First-principles data

Calculations on a neutral Pt vacancy (site 2 of 3) in TiPt3SSe7 (Cm) (24-atom cell) with r2SCAN+D3(BJ) yield a mean outward NN displacement Δr around the defect of -0.124 angstrom and a maximum change in position of a host atom of 0.690 angstrom.
Calculations on a neutral missing Ca atom (v_Ca) in Ni5Ca (P6/mmm, hexagonal) (36-atom cell) with r²SCAN yield a mean outward NN displacement Δr around the defect of -0.086 angstrom and a maximum change in position of a host atom of 0.344 angstrom.
Calculations on a neutral Sc vacancy (site 2 of 2) in Y2Sc4InN7 (R-3m) (42-atom cell) with r²SCAN yield a mean outward NN displacement Δr around the defect of 0.178 angstrom and a maximum change in position of a host atom of 0.183 angstrom.
Calculations on a neutral missing Si atom (v_Si) (site 1 of 14) in ordered Ge0.125Si0.875 (P1, triclinic) (32-atom cell) with PBEsol yield a mean outward NN displacement Δr around the defect of -0.213 angstrom and a maximum change in position of a host atom of 0.396 angstrom.
Calculations on a neutral missing P atom (v_P) (site 2 of 4) in ordered InP0.5As0.5 (Cm, monoclinic) (32-atom cell) with r²SCAN yield a mean outward NN displacement Δr around the defect of -0.293 angstrom and a maximum change in position of a host atom of 0.554 angstrom.
With r²SCAN, we obtain for neutral Bi on the Sr site (Bi_Sr) in Bi2Sr2O2Te3 (C2/m, monoclinic) (27-atom cell) a mean outward NN displacement Δr around the defect of -0.128 angstrom and a maximum change in position of a host atom of 0.175 angstrom.
Calculations on a neutral Sr-on-Pt antisite (4-fold site) in Sr2Pt4Si3 (C2) (36-atom cell) with r²SCAN yield a mean outward NN displacement Δr around the defect of 0.309 angstrom.
Calculations on a neutral Ag vacancy (14-fold site) in Mg2Sc3Ag3 (C2/m) (32-atom cell) with r²SCAN yield a mean outward NN displacement Δr around the defect of -0.026 angstrom and a maximum change in position of a host atom of 0.093 angstrom.
With r²SCAN, we obtain for a neutral missing Ag atom (v_Ag) in BiAg4Sb (F-43m, cubic) (24-atom cell) a mean outward NN displacement Δr around the defect of -0.071 angstrom and a maximum change in position of a host atom of 0.423 angstrom.
With r²SCAN, we obtain for a neutral Mg vacancy (10-fold site) in Mg10LaPd2 (P-1) (26-atom cell) a mean outward NN displacement Δr around the defect of -0.040 angstrom and a maximum change in position of a host atom of 0.181 angstrom.
Calculations on a neutral Mo vacancy in TaNb2W4Mo (Pmmm) (32-atom cell) with r²SCAN yield a mean outward NN displacement Δr around the defect of -0.046 angstrom and a maximum change in position of a host atom of 0.070 angstrom.
Calculations on a neutral Al-on-Pt antisite in RhPtNiAl3 (P4mm) (24-atom cell) with r²SCAN (remark: doubtful: the result may have an error that comes from the set-up or the analysis) yield a mean outward NN displacement Δr around the defect of 0.016 angstrom.
With r²SCAN, we obtain for neutral Sb on the Sc site (Sb_Sc) (site 2 of 2) in Sc4C2SbTe (P-6m2, hexagonal) (32-atom cell) a mean outward NN displacement Δr around the defect of 0.070 angstrom and a maximum change in position of a host atom of 0.131 angstrom.
Calculations on a neutral missing In atom (v_In) (12-fold site) in In5CoYb (P4/mmm, tetragonal) (28-atom cell) with r²SCAN yield a mean outward NN displacement Δr around the defect of -0.042 angstrom and a maximum change in position of a host atom of 0.068 angstrom.
Calculations on a neutral As vacancy (8-fold site) in Ca2CdAs2 (Cmc21) (30-atom cell) with r²SCAN yield a mean outward NN displacement Δr around the defect of -0.012 angstrom and a maximum change in position of a host atom of 0.408 angstrom.
Calculations on a neutral missing Ti atom (v_Ti) in TiClI2 (Cmcm, orthorhombic) (32-atom cell) with r2SCAN+D3(BJ) yield a mean outward NN displacement Δr around the defect of 0.114 angstrom and a maximum change in position of a host atom of 0.312 angstrom.
With r²SCAN, we obtain for neutral Zn on the Sn site (Zn_Sn) in SnZnNb4C2 (P-6m2, hexagonal) (32-atom cell) a mean outward NN displacement Δr around the defect of -0.012 angstrom and a maximum change in position of a host atom of 0.024 angstrom.
Calculations on neutral Se on the Sn site (Se_Sn) in SnGeSSe3 (C2/m, monoclinic) (24-atom cell) with r2SCAN+D3(BJ) yield a mean outward NN displacement Δr around the defect of -0.016 angstrom and a maximum change in position of a host atom of 0.077 angstrom.
With r2SCAN+rVV10, we obtain for a neutral Te vacancy (next to 3 Ni and 1 Ti) in TiNi2Te3 (P21/m) (24-atom cell) a mean outward NN displacement Δr around the defect of 0.103 angstrom and a maximum change in position of a host atom of 0.249 angstrom.
Calculations on a neutral missing Ba atom (v_Ba) in Ca4Sr2Ba (P3m1, trigonal) (28-atom cell) with r²SCAN (remark: doubtful: the cell, or its vacuum, may be too small for this result) yield a mean outward NN displacement Δr around the defect of -0.008 angstrom.
With r²SCAN, we obtain for a neutral missing Zn atom (v_Zn) (site 3 of 5) in Zn5Cd2MgO8 (Pm, monoclinic) (32-atom cell) a mean outward NN displacement Δr around the defect of 0.195 angstrom and a maximum change in position of a host atom of 0.255 angstrom.
Calculations on a neutral missing Hf atom (v_Hf) in ZrHfS2Se2 (P21/m, monoclinic) (24-atom cell) with HSE06+D3 yield a mean outward NN displacement Δr around the defect of -0.242 angstrom and a maximum change in position of a host atom of 1.836 angstrom.
Calculations on a neutral missing Cr atom (v_Cr) in CrMoSc2 (P4mm, tetragonal) (32-atom cell) with r²SCAN yield a mean outward NN displacement Δr around the defect of -0.009 angstrom and a maximum change in position of a host atom of 0.107 angstrom.
With r²SCAN, we obtain for neutral In on the Pd site (In_Pd) (site 1 of 2) in InAu12Pd3 (P4/mmm, tetragonal) (32-atom cell) a mean outward NN displacement Δr around the defect of 0.025 angstrom and a maximum change in position of a host atom of 0.042 angstrom.